{"compound": "MgO", "space_group": "Fm-3m", "system": "B on Mg's site next to a vacancy of Mg, charge 0, spin 1/2, about Cs symmetry, nucleus: Mg with 6 O at 2.03 to 2.14 Å, 2.14 Å from the atom with the most spin, mean of 2 alike, the higher in isotropic coupling's size of 2 such", "method": "PBEsol on HSE06 geometries", "remark": "HSE06, which gave the structure, may spread the hole too far", "CQ(²⁵Mg) [MHz]": 1.31, "Voronoi spin population of the atom [electrons]": -0.003}